PET-OMAD-S (machine-learned potential) predicts that BC2Mo2Sc2 (P1) has a ΔE_f of -0.41 eV/atom.
AM05 predicts that CuMnPt3 (Cmcm) (remark: not the ground state; doubtful: it includes the strain energy of another functional's geometry) has a ΔE_f of -0.19 eV/atom.
DFT (PBEsol) predicts that Cu5Ta (P4/mmm) has a ΔE_f of 0.06 eV/atom.
optB88-vdW predicts that Ge4PdPt3Zr4 (Pm) (remark: doubtful: it includes the strain energy of another functional's geometry) has a ΔE_f of -0.94 eV/atom.
r2SCAN meta-GGA predicts that tricobalt boride (Pnma) has a ΔE_f of -0.13 eV/atom.
rev-vdW-DF2 gives AsS4Y (P-1) a ΔE_f of -0.97 eV/atom.
LAK gives yttrium orthoniobate (I4_1/amd) (remark: doubtful: it includes the strain energy of another functional's geometry) a ΔE_f of -3.33 eV/atom.
SOGGA gives CaCd2O4Sn (Pmm2) (remark: doubtful: it relaxed to a cell whose proportions differ from the given one's by over 8%) a ΔE_f of -1.48 eV/atom.
rev-vdW-DF2 gives S2Se3TeW3 (Cm) a ΔE_f of -0.59 eV/atom.
r2SCAN meta-GGA gives PS4Sc4 (I4/m) a ΔE_f of -2.06 eV/atom.
r²SCAN+SOC gives Y6PtZn5 (Cmmm) (remark: doubtful: it includes the strain energy of another functional's geometry) a ΔE_f of -0.56 eV/atom.
DFT (PBEsol) predicts that Bi6LaY5 (C2/m) has a ΔE_f of -0.97 eV/atom.
PET-OMAD-S+D3(BJ) (machine-learned potential) predicts that a sheet of ScSb5Se6Te3 (Cm) (1 layer) has a ΔE_f of -0.32 eV/atom.
MACE-MPA-0 (machine-learned potential) gives HfNbCN (P4mm) a ΔE_f of -1.12 eV/atom.
HSE06 hybrid DFT gives Cr2MnTi5Zr4 (Amm2) a ΔE_f of 0.40 eV/atom.
DFT (PBEsol) gives Pd2CoNiSb8 (P-1) a ΔE_f of -0.28 eV/atom.
AM05 predicts that Ta6VC7 (R-3m) (remark: doubtful: it includes the strain energy of another functional's geometry) has a ΔE_f of -0.61 eV/atom.
HSE06 hybrid DFT gives C6Nb2Ta3V (C2/m) (remark: doubtful: it includes the strain energy of another functional's geometry) a ΔE_f of -0.67 eV/atom.
DFT (PBEsol) predicts that Ti13Ni2 (P-1) has a ΔE_f of -0.09 eV/atom.
HSE06 hybrid DFT predicts that InPdTi (P-62m) has a ΔE_f of -0.53 eV/atom.
r²SCAN+SOC gives AuMgPdY (F-43m) (remark: doubtful: it includes the strain energy of another functional's geometry) a ΔE_f of -0.81 eV/atom.
HSE06 hybrid DFT predicts that KCa2BiO5 (Immm) has a ΔE_f of -1.93 eV/atom.
r2SCAN meta-GGA gives Pd7Sc3 (C2/m) a ΔE_f of -0.92 eV/atom.
HSE06 hybrid DFT gives modified spinel zinc orthosilicate (remark: doubtful: it includes the strain energy of another functional's geometry) a ΔE_f of -2.09 eV/atom. Experiment gives Zn2SiO4 (phenakite type, R-3) a formation enthalpy of -1636.8 kJ/mol, or -2.4235 eV/atom.